| compound | system | functional | remark | principal strain ε_min of the electrode constrained to the film lattice (negative if compressive) [%] | maximum in-plane principal strain applied to the electrode to match the film (positive for tension) [%] |
|---|---|---|---|---|---|
| capacitor at V = 0 (film: wurtzite Zn0.67Mg0.33O (0001), both electrodes: NiSi2 (111) with Si termination) | 8 cation planes thick, ordered alloy with zigzag chains of the rarer cation, fluorite-type NiSi2 strained to fit the film, abrupt single-domain model | r2SCAN+rVV10 | not checked against measurements | -3.4 | -3.3 |